Simulation summary

DFT-PBEsol run on cadmium monoxide (CdO) (Pmmn), neutral cadmium monovacancy (V_Cd) (site 1 of 2), 24-atom cell finished: net μ_spin per cell = 2 Bohr magnetons, highest spin magnetic moment among all atomic sites = 0.388 Bohr magnetons
HISS run on TiScMgS4 (Imma), neutral magnesium monovacancy (V_Mg), 28-atom cell finished: net μ_spin per cell = 2 Bohr magnetons, highest spin magnetic moment among all atomic sites = 0.504 Bohr magnetons
PBEsol+U+D3(BJ) run on NpOSe (P4/nmm), neutral Np vacancy, 24-atom cell finished: net μ_spin per cell = 21.37 Bohr magnetons, highest spin magnetic moment among all atomic sites = 2.731 Bohr magnetons
hybrid DFT (HSE06) run on IrCs2FCl5 (I4mm), neutral chlorine monovacancy (V_Cl) (site 1 of 2), 36-atom cell finished: net μ_spin per cell = 3 Bohr magnetons, highest spin magnetic moment among all atomic sites = 0.749 Bohr magnetons
DFT (LDA) run on AgBa8As5 (I-4), germanium replacing arsenic (Ge_As) (site 1 of 2), 20% Ge finished: net μ_spin per cell = 0.995 Bohr magnetons
optB88-vdW run on Hg3SSeTe (Imm2), arsenic replacing sulfur (As_S), 1 in 5 (remark: doubtful) finished: net μ_spin per cell = 0.464 Bohr magnetons, highest spin magnetic moment among all atomic sites = 0.059 Bohr magnetons
DFT (r2SCAN) run on Ir3Cr (P6_3/mmc), neutral chromium monovacancy (V_Cr), 24-atom cell (remark: doubtful) finished: net μ_spin per cell = 4.514 Bohr magnetons
DFT (r2SCAN) run on rhombohedral barium titanium oxide, cadmium replacing titanium (Cd_Ti), 1 in 7 finished: net μ_spin per cell = 2 Bohr magnetons, highest spin magnetic moment among all atomic sites = 0.137 Bohr magnetons
SCAN+rVV10 run on TiAl4O8 (C2/m), lead replacing aluminum (Pb_Al) (4-fold site), 1 in 12 finished: net μ_spin per cell = 1 Bohr magnetons, highest spin magnetic moment among all atomic sites = 0.243 Bohr magnetons
optPBE-vdW run on Sc2YN3 (Pmmn), carbon replacing nitrogen (C_N) (next to 4 Sc and 2 Y), 8.33% C (remark: doubtful) finished: net μ_spin per cell = 0.266 Bohr magnetons, highest spin magnetic moment among all atomic sites = 0.061 Bohr magnetons
r2SCAN+rVV10 run on potassium metaplumbate (K2PbO3) (Cmc2_1), bismuth replacing lead (Bi_Pb), 1 in 6 finished: net μ_spin per cell = 1 Bohr magnetons, highest spin magnetic moment among all atomic sites = 0.202 Bohr magnetons
r2SCAN+D3(BJ)-ATM run on Al4N3P (Pm), silicon replacing phosphorus (Si_P), 1 in 4 finished: net μ_spin per cell = 1 Bohr magnetons, highest spin magnetic moment among all atomic sites = 0.069 Bohr magnetons
DFT (r2SCAN) run on Cs2UBr6 (Fm-3m), Ta substituting for U, 1 in 4 finished: net μ_spin per cell = 6.999 Bohr magnetons, highest spin magnetic moment among all atomic sites = 2.158 Bohr magnetons
DFT (LDA) run on Al7P6As (R3m), neutral antisite arsenic on the aluminum sublattice (As_Al) (site 4 of 7), 56-atom cell finished: net μ_spin per cell = 0.000 Bohr magnetons, highest spin magnetic moment among all atomic sites = 0.000 Bohr magnetons
r2SCAN+rVV10 run on LaY3O6 (R3), neutral La vacancy, 70-atom cell finished: net μ_spin per cell = 3 Bohr magnetons, highest spin magnetic moment among all atomic sites = 0.615 Bohr magnetons
HISS run on MnTiO4 (Cccm), neutral manganese monovacancy (V_Mn), 36-atom cell (remark: doubtful: a reported test of magnetic order or of stability may not show what is said of it) finished: net μ_spin per cell = 11 Bohr magnetons